First-principles data

Calculations on NaLiBe2P2 [P-3m1] with PBEsol yield a crystal density of 1.991 g/cm³, an avg. NN distance rNN of 2.365 Å, an a-axis lattice constant of 3.652 Å, a c of 7.934 Å and a mean bond length between the P site and its 3 nearest neighbours of 2.110 Å.

With r2SCAN, we obtain for Sc₃InN₄ [Pm3̄m] (under an applied pressure of 7.5 GPa) a computed band gap of 0.75 eV.

With MACE-MPA-0 (machine-learned potential), we obtain for Ir₃Pd [R3̄m] an average volume per atom of 14.5 Å³/atom.

Calculations on Cs2ScCl5 [P4/mmm] with PET-OMat-S (machine-learned potential) yield a wavenumber of the lowest-lying optical phonon at the Brillouin zone centre (negative if imaginary) of 34.53 cm-1.

Calculations on YSc₂InN [P4/mmm] (+1.5% uniaxial strain parallel to [110]) with PBEsol yield a computed band gap of 0.00 eV.

With PBEsol, we obtain for VMo3 [Fm-3m] (remark: without LO-TO splitting) a highest phonon wavenumber at q = 0 (without LO–TO splitting) of 280 cm-1.

Calculations on AlRhF₆ [R3̄] with PBEsol yield a bulk modulus of 49 GPa.

With LDA, we obtain for YLaAgCu [F4̄3m] an average volume per atom of 22.5 Å³/atom.

With SG4, we obtain for Sc₆As₂PSe₃ [C2/m] a ΔEf of -1.60 eV atom⁻¹.

With SG4, we obtain for Sr₄Ir₂Pt₂C₃N [Fmmm] an average volume per atom of 19.1 Å³/atom.

With HSE06+D3(BJ), we obtain for ZrTi3Te8 [R-3m] (-0.5% uniaxial strain along [1-100]) (remark: doubtful) a near-Fermi-level density of states (DOS, window half-width ≈ 0.4 eV) of 0.243 states/eV per atom.

With PBEsol, we obtain for Mg₄S₂SeTe [Amm2] a speed of sound (shear waves, polycrystal) of 2.265 km/s and an elastic Debye temperature θD of 256.6 K.

With r2SCAN, we obtain for Sr₂AuP [Fm3̄m] a CBM effective mass of 0.17 m0.

With PBEsol, we obtain for LaLuCu₂O₂Se₂ [P4mm] (+1% equibiaxial strain in (100)) (remark: without LO-TO splitting) a highest phonon wavenumber at q = 0 (without LO–TO splitting) of 488 cm-1.

With PET-OMat-S (machine-learned potential), we obtain for gamma-WO₃ (remark: doubtful; without LO-TO splitting) a highest phonon wavenumber at q = 0 (without LO–TO splitting) of 1012 cm-1.

With rVV10+SOC, we obtain for MnNiSe₂ [P4̄m2] (remark: doubtful: the run may have ended in a false, metastable or unconverged electronic or spin state) a total magnetic moment per atom of 0.62 μB per atom.